{"compound": "cubic Rb2TiF6", "method": "r2SCAN with spin–orbit coupling", "spin-orbit-induced spin splitting in the valence band [meV]": 0.00, "spin-splitting parameter α of the valence band [eV Å]": 0.00, "conduction-band spin splitting Δc [meV]": 0.00, "coefficient α of the linear-in-k spin splitting in the conduction band [eV Å]": 0.00}
{"compound": "BaSnGe", "space_group": "P3m1", "method": "r2SCAN with spin–orbit coupling", "spin-orbit-induced spin splitting in the valence band [meV]": 37, "conduction-band spin splitting Δc [meV]": 96}